DFT results

tetragonal BeZnSi2Bi4 (I-4) by N12 => elastic stiffness constant C44 32.57 GPa, Poisson's ratio (Hill) 0.256, longitudinal acoustic velocity (polycrystalline average) 3.337 km/s, transverse elastic wave velocity in the polycrystal 1.911 km/s, Debye characteristic temperature from elastic data 206.4 K
Cr3Bi2 (R-3m) by PET-OMat-S (machine-learned potential) => elastic stiffness constant C44 32.56 GPa, Poisson's ratio (Hill) 0.316, longitudinal acoustic velocity (polycrystalline average) 3.219 km/s, transverse elastic wave velocity in the polycrystal 1.668 km/s, Debye characteristic temperature from elastic data 209.2 K
tetragonal BeHg2Zn2Se5 (I-4m2) by MACE-MPA-0 (machine-learned potential) => elastic stiffness constant C44 29.27 GPa, Poisson's ratio (Hill) 0.325, longitudinal acoustic velocity (polycrystalline average) 3.680 km/s, transverse elastic wave velocity in the polycrystal 1.875 km/s, Debye characteristic temperature from elastic data 214.3 K
tetragonal In4GaN5 (I-4) by DFT (PBEsol) => elastic stiffness constant C44 89.75 GPa, Poisson's ratio (Hill) 0.317, Vickers hardness predicted by an empirical model 9.085 GPa, longitudinal acoustic velocity (polycrystalline average) 5.734 km/s, transverse elastic wave velocity in the polycrystal 2.969 km/s, Debye characteristic temperature from elastic data 405.1 K
trigonal Sc2YAl3N6 (P3m1) by PET-MAD-S 1.6 (machine-learned potential) => elastic stiffness constant C44 148.7 GPa, Poisson's ratio (Hill) 0.210, longitudinal acoustic velocity (polycrystalline average) 9.371 km/s, transverse elastic wave velocity in the polycrystal 5.678 km/s, Debye characteristic temperature from elastic data 859.0 K
tetragonal Rh2AgCu3 (P4/mmm) by SevenNet-l3i5 (machine-learned potential) (remark: doubtful: it relaxed to a cell whose proportions differ from the given one's by over 8%) => elastic stiffness constant C44 89.02 GPa, Poisson's ratio (Hill) 0.376, longitudinal acoustic velocity (polycrystalline average) 4.655 km/s, transverse elastic wave velocity in the polycrystal 2.072 km/s, Debye characteristic temperature from elastic data 290.6 K
hexagonal TaMoRu3Ir3 (P-6m2) by PET-OMAD-S (machine-learned potential) => elastic stiffness constant C44 143.9 GPa, Poisson's ratio (Hill) 0.281, longitudinal acoustic velocity (polycrystalline average) 5.569 km/s, transverse elastic wave velocity in the polycrystal 3.074 km/s, Debye characteristic temperature from elastic data 421.1 K
WTiSiC3 (P3m1) by MACE-MPA-0 (machine-learned potential) => elastic stiffness constant C44 42.09 GPa, Poisson's ratio (Hill) 0.348, longitudinal acoustic velocity (polycrystalline average) 6.174 km/s, transverse elastic wave velocity in the polycrystal 2.984 km/s, Debye characteristic temperature from elastic data 436.8 K
tetragonal K2MgGeO4 (I-4) by SevenNet-l3i5 (machine-learned potential) => elastic stiffness constant C44 33.57 GPa, Poisson's ratio (Hill) 0.306, longitudinal acoustic velocity (polycrystalline average) 5.345 km/s, transverse elastic wave velocity in the polycrystal 2.824 km/s, Debye characteristic temperature from elastic data 371.7 K
tetragonal ZrTiZn (P4/nmm) by MACE-MPA-0 (machine-learned potential) => elastic stiffness constant C44 67.25 GPa, Poisson's ratio (Hill) 0.342, longitudinal acoustic velocity (polycrystalline average) 4.664 km/s, transverse elastic wave velocity in the polycrystal 2.284 km/s, Debye characteristic temperature from elastic data 290.1 K
trigonal Cd5ZnS4Te2 (P3m1) by Stillinger-Weber (force field) => elastic stiffness constant C44 27.48 GPa, Poisson's ratio (Hill) 0.292, longitudinal acoustic velocity (polycrystalline average) 4.388 km/s, transverse elastic wave velocity in the polycrystal 2.376 km/s, Debye characteristic temperature from elastic data 264.8 K
rhombohedral Cd4ZnS3Te2 (R3m) by SevenNet-0+D3(BJ) (machine-learned potential) => elastic stiffness constant C44 7.93 GPa, Poisson's ratio (Hill) 0.400, longitudinal acoustic velocity (polycrystalline average) 3.487 km/s, transverse elastic wave velocity in the polycrystal 1.425 km/s, Debye characteristic temperature from elastic data 159.3 K
NaAg2BiCl6 (R3) by DFT (PBEsol) => elastic stiffness constant C44 6.64 GPa, maximum phonon frequency at Γ (simulation cell) 248.2 cm⁻¹, Poisson's ratio (Hill) 0.409, longitudinal acoustic velocity (polycrystalline average) 3.020 km/s, transverse elastic wave velocity in the polycrystal 1.183 km/s, Debye characteristic temperature from elastic data 136.0 K
TiNiSi (P63mc) by PET-OMat-S (machine-learned potential) => elastic stiffness constant C44 104.9 GPa, Poisson's ratio (Hill) 0.262, longitudinal acoustic velocity (polycrystalline average) 7.170 km/s, transverse elastic wave velocity in the polycrystal 4.069 km/s, Debye characteristic temperature from elastic data 566.0 K
tetragonal HfW5Ga2 (P-4m2) by PET-OMat-S (machine-learned potential) => elastic stiffness constant C44 78.72 GPa, Poisson's ratio (Hill) 0.300, longitudinal acoustic velocity (polycrystalline average) 4.646 km/s, transverse elastic wave velocity in the polycrystal 2.483 km/s, Debye characteristic temperature from elastic data 326.0 K
B2 TlY by DFT (PBEsol) => elastic stiffness constant C44 36.40 GPa, Poisson's ratio (Hill) 0.355
trigonal KHf2N3 (P-3m1) by PET-OMat-S (machine-learned potential) => elastic stiffness constant C44 45.27 GPa, Poisson's ratio (Hill) 0.255, longitudinal acoustic velocity (polycrystalline average) 5.207 km/s, transverse elastic wave velocity in the polycrystal 2.988 km/s, Debye characteristic temperature from elastic data 409.7 K
cubic Li2RhSb (F-43m) by WC => elastic stiffness constant C44 63.56 GPa, Poisson's ratio (Hill) 0.323, longitudinal acoustic velocity (polycrystalline average) 4.560 km/s, transverse elastic wave velocity in the polycrystal 2.333 km/s, Debye characteristic temperature from elastic data 315.0 K
Sr2MgN6C6O6 (R-3) by MACE-MPA-0 (machine-learned potential) => elastic stiffness constant C44 13.48 GPa, Poisson's ratio (Hill) 0.298, longitudinal acoustic velocity (polycrystalline average) 5.998 km/s, transverse elastic wave velocity in the polycrystal 3.217 km/s, Debye characteristic temperature from elastic data 480.6 K
trigonal Bi2STeCl2 (P3m1) by PET-MAD-S 1.6+D3(BJ) (machine-learned potential) => elastic stiffness constant C44 10.28 GPa, Poisson's ratio (Hill) 0.275
rhombohedral KMg4P3 (R-3m) by PET-MAD-S 1.6 (machine-learned potential) => elastic stiffness constant C44 26.98 GPa, Poisson's ratio (Hill) 0.208, longitudinal acoustic velocity (polycrystalline average) 6.085 km/s, transverse elastic wave velocity in the polycrystal 3.696 km/s, Debye characteristic temperature from elastic data 426.1 K
BaAg2Si2 (I4/mmm) by PET-OMAD-S (machine-learned potential) => elastic stiffness constant C44 52.57 GPa, Poisson's ratio (Hill) 0.263, longitudinal acoustic velocity (polycrystalline average) 4.411 km/s, transverse elastic wave velocity in the polycrystal 2.503 km/s, Debye characteristic temperature from elastic data 300.7 K
cubic CoGaSn (F-43m) by DFT (r2SCAN) => elastic stiffness constant C44 44.27 GPa, Poisson's ratio (Hill) 0.334, longitudinal acoustic velocity (polycrystalline average) 4.717 km/s, transverse elastic wave velocity in the polycrystal 2.356 km/s, Debye characteristic temperature from elastic data 306.5 K
rhombohedral Pd3B2 (R-3c) by PET-OMAD-S (machine-learned potential) => elastic stiffness constant C44 95.32 GPa, Poisson's ratio (Hill) 0.357, longitudinal acoustic velocity (polycrystalline average) 5.568 km/s, transverse elastic wave velocity in the polycrystal 2.623 km/s, Debye characteristic temperature from elastic data 387.9 K
tetragonal RbHI2 (I4/mcm) by SevenNet-0 (machine-learned potential) => elastic stiffness constant C44 2.48 GPa, Poisson's ratio (Hill) 0.244, longitudinal acoustic velocity (polycrystalline average) 1.892 km/s, transverse elastic wave velocity in the polycrystal 1.101 km/s, Debye characteristic temperature from elastic data 103.5 K
trigonal B3GaP4 (P3m1) by hybrid DFT (HSE06) => elastic stiffness constant C44 96.96 GPa, Poisson's ratio (Hill) 0.166, Vickers hardness predicted by an empirical model 18.24 GPa, longitudinal acoustic velocity (polycrystalline average) 9.320 km/s, transverse elastic wave velocity in the polycrystal 5.900 km/s, Debye characteristic temperature from elastic data 811.0 K
tetragonal In4PAsSb2 (P-4m2) by DFT (PBEsol) => elastic stiffness constant C44 29.36 GPa, Poisson's ratio (Hill) 0.303, Vickers hardness predicted by an empirical model 3.430 GPa, longitudinal acoustic velocity (polycrystalline average) 3.830 km/s, transverse elastic wave velocity in the polycrystal 2.034 km/s, Debye characteristic temperature from elastic data 216.4 K
trigonal CsPbBiCl6 (P312) by PET-MAD-S 1.6 (machine-learned potential) => elastic stiffness constant C44 6.08 GPa, Poisson's ratio (Hill) 0.400, longitudinal acoustic velocity (polycrystalline average) 2.069 km/s, transverse elastic wave velocity in the polycrystal 0.843 km/s, Debye characteristic temperature from elastic data 83.60 K
trigonal Ti5VC3 (P31m) by PET-OMAD-S (machine-learned potential) (remark: doubtful: the cell is unstable against strain in DFT) => elastic stiffness constant C44 35.46 GPa, Poisson's ratio (Hill) 0.300, longitudinal acoustic velocity (polycrystalline average) 6.946 km/s, transverse elastic wave velocity in the polycrystal 3.713 km/s, Debye characteristic temperature from elastic data 532.1 K
Co2AgGa2 (P-3m1) by PET-OMat-S (machine-learned potential) => elastic stiffness constant C44 26.85 GPa, Poisson's ratio (Hill) 0.367, longitudinal acoustic velocity (polycrystalline average) 4.422 km/s, transverse elastic wave velocity in the polycrystal 2.030 km/s, Debye characteristic temperature from elastic data 276.6 K
trigonal Zr2TaVN4 (P3m1) by MACE-MPA-0 (machine-learned potential) => elastic stiffness constant C44 112.6 GPa, Poisson's ratio (Hill) 0.274, longitudinal acoustic velocity (polycrystalline average) 7.010 km/s, transverse elastic wave velocity in the polycrystal 3.912 km/s, Debye characteristic temperature from elastic data 584.3 K
hexagonal LaAg2Al3 (P6/mmm) by PET-OMAD-S (machine-learned potential) => elastic stiffness constant C44 43.58 GPa, Poisson's ratio (Hill) 0.265, longitudinal acoustic velocity (polycrystalline average) 4.801 km/s, transverse elastic wave velocity in the polycrystal 2.714 km/s, Debye characteristic temperature from elastic data 334.6 K